Simulation summary

1. MgZn5Se4Te2 [P31m], Se-site Sb (site 1 of 2), 1 in 12: r2SCAN substitution energy 2.87 eV
2. TiSi2 (titanium disilicide) [P3212], Si-site Bi, 1 in 18: LDA (remark: doubtful: it includes the strain energy of another functional's geometry) substitution energy 2.05 eV
3. CaMgRuH6 [F-43m], Fe substituting for Ru, 1 in 4: MACE-MPA-0 (machine-learned potential) substitution energy 0.63 eV
4. CaCuO2 [P4/mmm], Cu-site Mo, 1 in 8: r2SCAN substitution energy -1.11 eV
5. CoPd3Si4 [Pm], Si-site As (site 4 of 4), 1 in 16: PBEsol substitution energy 0.75 eV
6. Ti5MnIr6 [P2/m], Ti-site Hf (next to 8 Ir and 4 Ti), 1 in 10: PET-OMat-S (machine-learned potential) (remark: not the ground state) substitution energy 0.05 eV
7. NbSi [P213], Nb-site Ta, 1 in 16: HSE06 substitution energy 0.03 eV
8. FeAl6 [Cmcm], Co substituting for Al (site 3 of 3), 1 in 24: HSE06 substitution energy 0.68 eV
9. IrNiGe2Si2 [R-3m], As substituting for Ge, 1 in 8: r2SCAN substitution energy 0.06 eV
10. SiC2N4 [Pn-3m], Au substituting for Si, 1 in 8: vdW-DF-C09 (remark: doubtful: it includes the strain energy of another functional's geometry) substitution energy 10.01 eV
11. RbSe [P31m], Rb-site Cs (site 1 of 2), 1 in 18: PET-MAD-S 1.6 (machine-learned potential) substitution energy 0.00 eV
12. NaIn2GaF6 [Fm-3m], Al substituting for Ga, 1 in 4: r2SCAN substitution energy -3.66 eV
13. HfZr3C2S2 [P3m1], S-site Br (next to 3 Hf and 3 Zr), 1 in 8: r2SCAN substitution energy 2.32 eV
14. Ti2PdSi2 [C2/m], Sn substituting for Si (next to 3 Pd, 1 Si and 5 Ti), 1 in 12: HSE06 substitution energy 2.06 eV
15. GaBPAs [R3m], Ga-site Sn, under -1.2% of biaxial strain in the (0001) plane (on the ordered crystal's own axes), 1 in 7: HSE06 (remark: doubtful: it includes the strain energy of another functional's geometry) substitution energy 2.53 eV
16. Ta2O5 (tantalum pentoxide) [Cmmm], Ta-site Gd, 1 in 12: PBEsol substitution energy 3.82 eV